Computed values

Within DFT-r2SCAN, Sr2ScRhO6 in Fm-3m is found to have an O NQR frequency ν_NQR (highest line) of 1.30 MHz.
Within DFT-r2SCAN, cubic CsLiMoO4 is found to have an O NQR frequency ν_NQR (highest line) of 0.206 MHz.
Within DFT-r2SCAN, EuIrAgH6 in F-43m is found to have a H NQR frequency ν_NQR (highest line) of 0.062 MHz.
Within r2SCAN+U, cubic LaMn3Sc4O12 in No. 204 is found to have an O NQR frequency ν_NQR (highest line) of 0.817 MHz.